First-principles data

Task: estimate the r²SCAN on HSE06 geometries result for As on Ge's site in rutile GeO2 in P42/mnm (charge 0, spin 1/2, about D2h symmetry, nucleus: Ge with 6 O at 1.86 to 1.91 Å, 3.45 Å from the atom with the most spin, mean of 4 alike) (remark: this charge is never the stable one).
Answer: C_Q(⁷³Ge) 17.4 MHz and site spin magnetisation (Voronoi-cell integration) 0.006 electrons

Task: estimate the rev-vdW-DF2 result for the loss of one H atom from adsorbed Rh(CH2CHCH2)3 to the Rh(111) surface, leaving Rh(CH2CHCH2)2(CH2CHCH)* and H*, at an oxygen precoverage of 5.1 atoms per nm² (surface cell area 1.57 nm²) (remark: this method missed its lab check on clean surfaces' barriers; an adsorbed state may be short-lived).
Answer: E_TS − E_IS, with the adsorbed reactant as initial state 0.78 eV

Task: estimate the DFT-HSE06 result for B on Si's site with added H near the interface of pseudomorphic Si0.75Ge0.25 on Si(001) (7.5 Å from interface 1 on the Si side) (remark: one site in one model).
Answer: spin-only total magnetic moment of the supercell, charge state 0 0.00 Bohr magnetons

Task: estimate the r²SCAN+rVV10 result for sphalerite-structure GaN:(Li,Si) with 8.33 at.% Li and 16.7 at.% Si relative to all cations (zero stress, one Ga36Si8Li4N48 special quasirandom structure (SQS)).
Answer: ECN of Ga 3.9, mean bond length at Ga sites 1.935 Å, ECN of Li 3.8, mean bond length at Li sites 1.993 Å, ECN of Si 3.9 and mean bond length at Si sites 1.765 Å

Task: estimate the rev-vdW-DF2//r²SCAN+rVV10 result for the ligand transfer F* + AlCl3 → Cl* + AlFCl2, which hands Cl to a top Al atom (originally bonded to 4 F and 2 O) on amorphous AlOF (1.39 nm² cell) (remark: r2SCAN+rVV10 missed its lab check on barriers; a higher saddle may lie on the way; one site of one small amorphous model; the saddle covers only part of the step; the saddle may be that of another motion; the starting site has a lower form).
Answer: intrinsic barrier from the adsorbed state 1.09 eV, energy of the transition state relative to the isolated reactants -0.36 eV and reverse activation barrier relative to the adsorbed products 1.07 eV

Q: What does DD-PBE0 on HSE06 geometries give for a vacancy–B defect pair (Va_C–B_C) in 3C-SiC in F-43m (3C polytype, charge 0, spin 1/2, about Cs symmetry, nucleus: Si with 3 C at 1.86 to 1.91 Å, 3.19 Å from the atom with the most spin, mean of 2 alike)?
A: The site spin magnetisation (Voronoi-cell integration) is 0.145 electrons.

Q: What does harmonic transition-state theory on rev-vdW-DF2 give for dissociation of adsorbed Mo(cyclo[CCHCHCHCHCH]) into Mo* and cyclo[CCHCHCHCHCH]* on Mo(110) (remark: this method missed its lab check on barriers; an adsorbate's ring lies on the surface, and has nearly left its metal)?
A: The log10 k_f(200 °C) in s⁻¹ is 6.7, the log10 k_f(300 °C) in s⁻¹ is 7.8 and the log10 k_f(400 °C) in s⁻¹ is 8.6.

Q: What does LAK on r²SCAN geometries give for an O atom (bonded to 2 In and 1 Zn; 3.91 Å from the defect) at an O vacancy holding one H (charge -1; as H on metal; the missing O was bonded to 2 In and 2 Zn; nearest metals In at 1.7 Å, In at 2.0 Å, Zn at 2.3 Å, Zn at 2.9 Å and Ga at 3.6 Å) in a-In–Ga–Zn–O with cation ratio In:Ga:Zn = 5:1:3 (remark: such values missed their lab check; a learned potential made the glass; it may ionize in a larger cell; metals trap two of the electrons, and in HSE06 such forms are almost never as stable as charge +1)?
A: The nuclear quadrupole coupling constant C_Q of ¹⁷O is 4.91 MHz.

Q: What does DFT-r2SCAN give for vacancy-compensated La-doped Pca2₁ HfO2 (La on 6.25% of cation sites, vacancies on 1.56% of O sites) with the dopants filling adjacent cation planes normal to b in turn (zero stress, Hf30La2O63 supercell, homogeneous switching via Pbcm with O atoms crossing the cation planes) (remark: the same calculation in r2SCAN+rVV10 missed its lab check; real films switch at far lower fields)?
A: The intrinsic coercive field for forward switching, from the steepest slope of the energy path is 19.2 MV/cm and the intrinsic coercive field from max. dE/dP along the path, backward switching is 18.8 MV/cm.

Q: What does DFT-r2SCAN give for an O atom (bonded to 3 Ga; 3.54 Å from the defect) at an O vacancy (charge +2; the missing O was bonded to 2 Ga and 1 Zn; nearest metals Ga at 1.8 Å, Zn at 2.5 Å, Ga at 2.6 Å, Ga at 2.7 Å and Ga at 3.4 Å) in Ga-Zn-O in the amorphous phase (Ga:Zn at. ratio 1:1) (remark: such values missed their lab check; a learned potential made the glass; includes a lasting rearrangement of the glass)?
A: The nuclear quadrupole coupling constant C_Q of ¹⁷O is 5.15 MHz and the quadrupolar asymmetry is 0.43.

Task: estimate the r²SCAN on HSE06 geometries result for a vacancy–Ca defect pair (Va_O–Ca_Ga) in monoclinic Ga2O3 (charge +2, spin 1/2, on the Ga site with 4 O at a mean 1.84 Å and the O site with 3 Ga at a mean 1.91 Å, about C1 symmetry, nucleus: Ga with 4 O at 1.81 to 1.90 Å, 1.9 Å from the atom with the most spin).
Answer: ⁶⁹Ga nuclear quadrupole coupling eQV_zz/h 28.2 MHz and site spin magnetisation (Voronoi-cell integration) -0.007 electrons

Task: estimate the HSE06 on r²SCAN geometries result for an In atom (with a share of the trapped electrons; neighbours O at 2.07, 2.18, 2.41, 2.46 and 2.55 Å; nearest metal In at 2.94 Å; 3.82 Å from the defect) at interstitial H (charge -1; as a hydroxyl; nearest metals Zn at 2.5 Å, Zn at 2.5 Å, Zn at 2.5 Å, Zn at 2.8 Å and Ga at 3.2 Å) in amorphous In-Ga-Zn oxide (In:Ga:Zn = 1:1:4) (remark: such values missed their lab check, which had only other elements; a learned potential made the glass; it may ionize in a larger cell; metals trap two of the electrons, and in HSE06 such forms are almost never as stable as charge +1).
Answer: quadrupole coupling constant C_Q of ¹¹⁵In -385 MHz and quadrupolar asymmetry 0.53